Calculated properties

Compound; Case; Functional; Remark; Energy of the transition state with respect to the neutral site plus free H2O [eV]
near-interface Si-N bond (regular, non-defective) in Si3N4 on polar-face Al0.25Ga0.75N; 1.1 Å into the amorphous Si3N4 from interface 2, the N face, (000-1), of Al0.25Ga0.75N against Si3N4, total charge 0, reaction: Si-N + H2O → Si-OH + H-N; r²SCAN+rVV10; "one path at one site in one model; the bonds that change differ from those named; an end point may not be fully relaxed; may include a change elsewhere in the stack; more than one step, with one saddle converged; not checked against measurements"; 1.54
oxygen vacancy near the interface between a HfO2/SiO2 stack and Si0.75Ge0.25(001) strained to the silicon lattice; 2.6 Å into the amorphous SiO2 from interface 1, the upper (001) face of Si0.75Ge0.25 against SiO2, total charge 0, reaction: among the atoms of Si-Si + H2O, a step that breaks Si-H and O-H and forms Si-H and O-H; RPBE; "one path at one site in one model; a more direct path may be much lower; not checked against measurements"; 0.96
O vacancy near the amorphous La2O3/amorphous SiO2 interface; 1.2 Å into the amorphous SiO2 from interface 1, total charge 0, reaction: Si-Si + H2O → Si-OH + H-Si; HSE06 hybrid DFT; "one path at one site in one model; a route with other bond changes is lower; not checked against measurements"; 1.65
regular Ge-O bond near the interface of GeO2 on Ge(001); 1.4 Å into the amorphous GeO2 from interface 1, total charge 0, reaction: among the atoms of Ge-O + H2O, a step that breaks Ge-O and O-H and forms Ge-O and O-H; r²SCAN+rVV10; "one path at one site in one model; a more direct path may be much lower; more than one step, with one saddle converged; not checked against measurements"; 0.18